Computed values

[r²SCAN] NbPdAl (Cmcm, no. 63): density of states at the Fermi level = 0.55 per eV per atom
[r²SCAN] Mn6CoNi (P4/mmm, no. 123): imaginary part of the dielectric constant due to interband transitions at 0.5 eV = 22, imaginary part of the dielectric constant due to interband transitions at 0.75 eV = 17, imaginary part of the dielectric constant due to interband transitions at 1 eV = 23, imaginary part of the dielectric constant due to interband transitions at 1.25 eV = 32, imaginary part of the dielectric constant due to interband transitions at 1.5 eV = 42, imaginary part of the dielectric constant due to interband transitions at 2 eV = 36
[r²SCAN] CoPt2Cu (P4/mmm, no. 123): mean atomic volume = 13.4 A^3/atom
[r²SCAN] Zr3IrS (Cmcm): formation energy per atom = -1.19 eV per atom
[r²SCAN] Cs4HTeBr (I4mm, no. 107): r2SCAN band gap before spin-orbit correction = 2.41 eV
[r2SCAN+rVV10] CsSrNpCl6 (P-31c, no. 163): net magnetization = 0.14 T
[HSE] VTeS2 (P2/m, no. 10): calculated energy gap = 0.00 eV
[r²SCAN] HfTa3Mn4 (P4/mmm): electric field gradient Vzz at Hf = -5.76 ×10²¹ V/m², (Vxx − Vyy)/Vzz at the Hf site = 0.00, size of the Hf NMR quadrupolar coupling CQ = 470 MHz, highest Hf NQR frequency = 101 MHz